Within rMS-RPBEl, the (110) surface plane of MgZrPtPd (F-43m) (film thickness 6.9 Å) is found to have a WF of 3.9 eV.
Within GGA-PBEsol, the (100) surface of BaFeRhAs2 (I-4m2) (7.9 Å film) (remark: doubtful) is found to have a WF of 3.8 eV.
The (110) surface plane of CoPtNi2Al4 (P4mm) (film thickness 8.1 Å) was studied in r²SCAN, where its WF equals 4.9 eV.
Within HSE, the (110) surface plane of BaCa2Mg (P4/mmm) (film thickness 11.1 Å) is found to have a WF of 2.6 eV.
Within GGA-PBEsol, the (101) surface plane of Ag2In2Sn (P4/mbm) (film thickness 6.1 Å) is found to have a WF of 4.1 eV.
Within mBEEF, the (010) surface plane of Ta2NbP (Cmcm) (film thickness 4.8 Å) is found to have a WF of 4.3 eV.
A (110) film of CrIr4 (about 8 Å thick ({210} on the underlying cubic axes), with Co for the outermost Ir) was studied in GGA-PBEsol, where its WF equals 4.8 eV.
The (110) surface plane of Ti2Nb2CN3 (P4/mmm) (film thickness 8.6 Å) was studied in HSE, where its WF equals 3.0 eV.
Within GGA-PBEsol, Cl substituting for Te (ClTe) (site 1 of 3) in a sheet of W2SeTe3 (1-in-18 replacement) (remark: doubtful) is found to have a WF of 3.4 eV.
Within HISS, the (10-10) surface plane of La3AuGa3Ge2 (P-62m) (film thickness 12.6 Å) is found to have a WF of 2.6 eV.
The (11-20) surface of Ti4GaSn (P-6m2) (9.2 Å film) was studied in r²SCAN, where its WF equals 4.4 eV.
Within BEEF-vdW, the (100) surface plane of Pt3Au2Cu4 (C2/m) (film thickness 4.0 Å) is found to have a WF of 5.1 eV.
The (10-11) surface plane of Ca4Ag2Ga (R-3m) (film thickness 4.4 Å) was studied in r²SCAN+D3(BJ), where its WF equals 2.5 eV.
The (0001) surface plane of VW8Mo4 (R-3m) (film thickness 11.7 Å) was studied in optPBE-vdW, where its WF equals 4.2 eV.
The (010) surface plane of Sc6Au5Ga (Cmmm) (film thickness 21.4 Å) was studied in r²SCAN+SOC, where its WF equals 3.8 eV.
Within GGA-PBEsol, a (110) film of Cs2NaTiCl6 (about 11 Å thick, with I for the outermost Cl) is found to have a WF of 4.1 eV.
Within HISS, a 2D slab of HfTi2Te6 (P-31m) (N = 2 layers) is found to have a WF of 4.8 eV.
Within r²SCAN, the (110) surface plane of YInBi2 (P4/mmm) (film thickness 11.8 Å) is found to have a WF of 3.8 eV.
The (10-10) surface plane of MgZrSb2 (P-3m1) (film thickness 7.1 Å) was studied in LDA, where its WF equals 4.7 eV.
Within HSE, the (001) surface plane of NiGe (P4/nmm) (film thickness 19.2 Å) is found to have a WF of 4.7 eV.
Within SG4, the (001) surface plane of PdAu2In6 (Immm) (film thickness 6.9 Å) is found to have a WF of 4.2 eV.
Within LDA, the (110) surface plane of MgScNi (P4/mmm) (film thickness 9.0 Å) is found to have a WF of 3.7 eV.
Within r²SCAN, the (110) surface plane of Ta2WCu (P4/mmm) (film thickness 11.5 Å) is found to have a WF of 4.9 eV.
The (110) surface plane of Mg4YPt5 (P4/mmm) (film thickness 9.4 Å) was studied in rev-vdW-DF2, where its WF equals 4.3 eV.
Within optB86b-vdW, the (100) surface plane of Pd5Se (C2/m) (film thickness 15.4 Å) is found to have a WF of 5.2 eV.
A (10-10) surface slab of Sr2Zn6Ga3 (roughly 13 angstroms thick, using the ordered phase's crystallographic axes, outermost gallium atoms replaced by aluminum) was studied in GGA-PBEsol, where its WF equals 3.3 eV.
The (0001) surface plane of Ni3Au2In2 (R-3m) (film thickness 6.7 Å) was studied in HSE, where its WF equals 4.5 eV.
The (100) surface plane of Sr6MgAg (I4/mmm) (film thickness 8.6 Å) was studied in BLYP, where its WF equals 1.0 eV.
The (100) surface plane of NiAgCu2 (I4/mmm) (film thickness 9.3 Å) was studied in HISS, where its WF equals 4.5 eV.
The (10-10) surface of Ti3In3Al2 (P-62m) (6.4 Å film) was studied in HSE, where its WF equals 3.8 eV.
Within HSE, the (110) surface of Ir5CoAl4 (P4/mmm) (8.4 Å film) (remark: doubtful) is found to have a WF of 5.0 eV.
A 2D slab of Zr2TiPdTe8 (Pm) (N = 2 layers) was studied in r²SCAN, where its WF equals 4.8 eV.